Simulation summary

| crystal | symmetry | functional | remark | top zone-centre optical mode [cm^-1] |
|---|---|---|---|---|
| Ba2 Cr1 F6 | #64 | r2SCAN+U | has imaginary modes; without LO-TO splitting | 524 |
| Dy3 N1 S3 | #62 | DFT (r2SCAN) | without LO-TO splitting | 622 |
| Mg1 Mn1 Mo2 N4 | #13 | DFT (r2SCAN) | without LO-TO splitting | 759 |
| F15 Fe1 Zr3 | #167 | r2SCAN+U | without LO-TO splitting | 648 |
| barium indium niobate | #123 | DFT (r2SCAN) | has imaginary modes; without LO-TO splitting | 741 |
| Au3 Sb4 Y3 | #220 | DFT (r2SCAN) | without LO-TO splitting | 172 |
| Mo2 Te6 W1 | #156 | r2SCAN+rVV10 | without LO-TO splitting | 293 |
| Ag2 Ga1 Mn1 Se4 | #82 | r2SCAN+rVV10 | without LO-TO splitting | 242 |